Compound; Symmetry; Case; Theory; Result
ZrPtSn; F-43m; -; r2SCAN; "maximum e_33 over all directions 0.02 C/m2; longitudinal piezoelectric d constant maximised over direction 0.1 pC/N; maximum shear piezoelectric response d_shear 0.2 pC/N; absolute hydrostatic piezoelectric constant d_h 0.0 pC/N; maximum longitudinal piezoelectric voltage coefficient g_33* 0.8 mV m/N; largest squared electromechanical coupling coefficient for thickness vibration 0.0 %"
KAlTe2; I4/mcm; at 300 K; r2SCAN+rVV10; "wavenumber below which vibrational modes carry 50% of the heat current 49 cm^-1; wavenumber below which vibrational modes carry 90% of the heat current 298 cm^-1"
AlW3O8; P-1; -; r2SCAN+U and PBEsol+U; "clamped-ion dielectric permittivity ε(∞) 5.78; ionic dielectric constant 11.4; real part of the refractive index 2.40; birefringence Δn 0.139; reflectance R (hν < E_g) 0.170; electronic polarizability 18.8 Å³ per formula unit"
Ca2SiO4; P21/c; -; r2SCAN; "1D u_rms(Ca) at 298 K 0.081 Å; 1D u_rms(Si) at 298 K 0.070 Å; 1D u_rms(O) at 298 K 0.090 Å"